First-principles data

We ran rev-vdW-DF2//r2SCAN+rVV10 on a rearranged form of fluorinated α-Al2O3(1-102), with terminal F and bridging F, after adsorbing 6.6 HF per nm² (in-plane supercell area: 1.22 nm2) (remark: a rebuilt layer, which a real surface needn't reach) and found that its shift of the vacuum level from the unmodified surface (against the potential deep in the slab) is -0.50 eV.

We ran RPBE//r2SCAN+rVV10 on Si(110) terminated with 1 ML H (one per top Si atom) and carrying an extra 9.6 H/nm² (in-plane supercell area: 1.25 nm2) (remark: a rebuilt layer, which a real surface needn't reach; r2SCAN+rVV10 missed its lab check on level shifts) and found that its shift of the vacuum level from the unmodified surface (against the potential deep in the slab) is 0.09 eV.

We ran r2SCAN+rVV10 on diamond(100) slab with Cl surface coverage of 19.8 atoms per square nanometre, built from the bare (2×1) surface with symmetric dimers (in-plane supercell area: 1.01 nm2) (remark: a rebuilt layer, which a real surface needn't reach; r2SCAN+rVV10's magnetism here may be an artefact; this method missed its lab check on level shifts) and found that its shift of the vacuum level from the unmodified surface (against the potential deep in the slab) is 0.25 eV.

We ran rev-vdW-DF2//r2SCAN+rVV10 on initially bare bixbyite Y2O3(111) after replacing 0.5 O per nm² with S (in-plane supercell area: 1.94 nm2) and found that its shift of the vacuum level from the unmodified surface (against the potential deep in the slab) is 0.31 eV.

We ran RPBE//r2SCAN+rVV10 on Br-substituted H/4H-SiC(0001) (one H atop each outermost Si, 3.1 H per nm² replaced) (in-plane supercell area: 0.98 nm2) (remark: on the hexagonally stacked one of this polytype's two terraces; r2SCAN+rVV10 missed its lab check on level shifts) and found that its shift of the vacuum level from the unmodified surface (against the potential deep in the slab) is 0.31 eV.

We ran HSE06//r2SCAN+rVV10 on AlN(0001), with OH on three in four of the top Al atoms and H2O on the rest, after adsorbing 4.0 HCl per nm² (1.00 nm² cell) (remark: a rebuilt layer, which a real surface needn't reach; the polar slab has an unscreened field; the starting surface has a lower form) and found that its shift of the vacuum level from the unmodified surface (against the potential deep in the slab) is 1.01 eV.

When hydroxylated MgO(111), with 13.1 bridging OH per nm², after replacing 6.6 OH per nm² by F (0.92 nm² cell) is calculated with r2SCAN+rVV10, the shift of the vacuum level from the unmodified surface (against the potential deep in the slab) is 1.84 eV.

When initially bare rutile GeO2(110), after replacing 3.7 O per nm² by S (1.07 nm² cell) is calculated with RPBE//r2SCAN+rVV10 (remark: a rebuilt layer, which a real surface needn't reach; sensitive to the slab's thickness), the shift of the vacuum level from the unmodified surface (against the potential deep in the slab) is -0.10 eV.